Calculations on the (110) surface of WMo3 in P4/mmm (8.9 Å film) with PET-OMat-S (machine-learned potential) yield a γ_surf of 2.89 J/m2.